According to r²SCAN, MgScZrS4 [Imma] has a cell volume per atom of 22 Å^3/atom. According to r2SCAN+rVV10, Y7C3OI6 [Pmma] has a cell volume per atom of 28 Å^3/atom. At the r²SCAN level, Sr4GaSi3 [Pmm2] shows a cell volume per atom of 29 Å^3/atom. At the r²SCAN level, Li3Ce2PaS6 [C2/m] shows a cell volume per atom of 22 Å^3/atom.